First-principles data

With HSE06, we obtain for the beta-tellurium trioxide(10-10) surface (7.2 Å film) a valence band maximum below the vacuum level of 9.41 eV.
Calculations on ordered Si0.5Ge0.5 (space group No. 69) with PET-MAD-S 1.6 (machine-learned potential) yield a volume per atom of 22.6 Å³/atom.
With r2SCAN+SOC, we obtain for a neutral vacant selenium site (Va_Se) (site 2 of 3) in ordered BaSe1.5S0.5 (space group No. 1) (36-atom cell, from the pure elements) (remark: doubtful: it includes the strain energy of another functional's geometry) a formation energy E_f of 0.78 eV.
With r2SCAN, we obtain for a (110) film of HfTiCu (about 11 Å thick, with Pd for the outermost Cu) a density of states N(E) averaged over approximately EF ± 0.2 eV of 0.660 states/eV per atom, a spin polarization near the Fermi level of 18.63 % and a largest single-site spin moment (m_max) of 1.042 μB.
Calculations on ordered CuInTe0.75Se0.25S (space group No. 1) with PBEsol yield a mixing enthalpy with respect to P1 CuInSeS and P1 CuInTeS of 4.090 meV/atom.
Calculations on InSnVBr6 (space group No. 149) with PBEsol+DMFT yield a largest lasting magnetic moment of any d shell in the paramagnetic regime of 2.660 μB and a largest instantaneous d-shell magnetic moment of 2.878 μB.
Calculations on a neutral vacant palladium site (Va_Pd) in V2Pd2C (space group No. 166) (35-atom cell, from the pure elements) with HSE06 (remark: doubtful: it includes the strain energy of another functional's geometry) yield a formation energy E_f of 2.23 eV.
With HISS+SOC, we obtain for the In4AlN3P2(11-20) surface (space group No. 160) (3.7 Å film) a computed band-gap energy of 2.91 eV.